First-principles data

Calculations on OH adsorbed on α-cristobalite SiO2(101) with 2.4 OSiMe3 and 2.4 OH per nm² (coverage 0.61 per nm², reacted: OH2 (with H from the surface, unbound)) with HSE06-D3//r²SCAN+rVV10 (remark: not checked against measurements; one of several forms of this termination; other products may be lower) yield a reactive adsorption energy E_ads vs. gas-phase adsorbate (more negative = stronger binding) of -1.41 eV.

With ωB97M-V//r²SCAN+rVV10, we obtain for acetic acid adsorbed on Si(100)-(2×1), with one H on each dimer atom (coverage 0.85 per nm², reacted: 1 of its O on 1 Si, 1 of its C on 1 Si, inserted into a surface bond, and in the surface 1 Si-Si bond opened) (remark: not checked against measurements; other products may be lower) a reactive adsorption energy E_ads vs. gas-phase adsorbate (more negative = stronger binding) of -0.82 eV.

With HSE06-D3//r²SCAN+rVV10, we obtain for SiI4 adsorbed on hydroxylated monoclinic HfO2(-111), with 2.3 terminal OH and 2.3 bridging OH per nm² (coverage 0.76 per nm², reacted: split into SiI3 (on Hf and O) and I (on Hf), 1 I-Si bond opened) (remark: not checked against measurements; other products may be lower) a reactive adsorption energy E_ads vs. gas-phase adsorbate (more negative = stronger binding) of -3.18 eV.